DFT results

wurtzite AlN in P63mc, Ca on Al's site next to Ge on Al's site, charge +1, spin 1/2, about C1 symmetry, nucleus: Al with 4 N at 1.86 to 1.94 Å, 1.94 Å from the atom with the most spin by r²SCAN on HSE06 geometries => quadrupole coupling eQVzz/h of ²⁷Al 8.83 MHz, net spin on the atom (in its Voronoi cell) -0.003 electrons
corundum (aluminum(III) oxide), substitutional gallium impurity at the aluminum site paired with a substitutional carbon impurity at the aluminum site (Ga(Al)–C(Al)), charge +2, spin 1/2, about C1 symmetry, nucleus: Al with 6 O at 1.86 to 2.02 Å, 2.02 Å from the atom with the most spin by DD-PBE0 on HSE06 geometries => quadrupole coupling eQVzz/h of ²⁷Al 4.75 MHz, net spin on the atom (in its Voronoi cell) -0.005 electrons